Computed values

| formula | symmetry | system | theory | result |
|---|---|---|---|---|
| TaMoS<sub>4</sub> | P-6m2 | - | r²SCAN | D(E) averaged from about 0.2 eV below to about 0.2 eV above E<sub>F</sub> 0.376 states/eV per atom |
| MoSTe | R3m | +3% (0001) biaxial strain | PET-OMAD-S+D3(BJ) (machine-learned potential) | cell volume per atom 19.9 Å³/atom |